First-principles data

cadmoselite (cadmium(II) selenide), Sb substitutional on Se (Sb_Se); HSE; distance from the Sb atom to its nearest neighbour, Se (charge +3): 2.63 Å; displacement of the Sb atom from the lattice site (charge +3): 2.32 Å; distance from the Sb atom to its nearest neighbour, Cd (charge 0): 2.73 Å; displacement of the Sb atom from the lattice site (charge 0): 0.07 Å